Computed values

Within RPBE on rescaled r2SCAN geometries, C trapped at a vacancy of V in VSi2 [P6222] (remark: not checked against measurements) is found to have a log10 of the vacancies per host atom needed to trap half of the C (100 °C) of -12.1, a log10 of the vacancies per host atom needed to trap half of the C (400 °C) of -7.1 and a log10 of the vacancies per host atom needed to trap half of the C (800 °C) of -4.9.
C trapped at a vacancy of Pd in Pd<sub>2</sub>Si [P-62m, no. 189] (lowest-energy Pd site) was studied in RPBE on rescaled r2SCAN geometries (remark: not checked against measurements), where its log10 of the vacancies per host atom needed to trap half of the C (100 °C) equals -4.1, its log10 of the vacancies per host atom needed to trap half of the C (400 °C) equals -2.8 and its log10 of the vacancies per host atom needed to trap half of the C (800 °C) equals -2.1.